First-principles data

| formula | symmetry | theory | remark | compression modulus [GPa] |
|---|---|---|---|---|
| LaMnCrGe2 | I-4m2 | PET-OMat-S (machine-learned potential) | not the ground state | 77 |